Simulation summary

When RbNaCa2P2 (P4mm) is calculated with r2SCAN, the mean clamped-ion dielectric constant is 5.349 and the orientationally averaged refractive index in the long-wavelength limit is 2.313.
We ran PBEsol on Mg3ZnSe3Te (Cm) and found that its mean clamped-ion dielectric constant is 5.665 and its orientationally averaged refractive index in the long-wavelength limit is 2.380.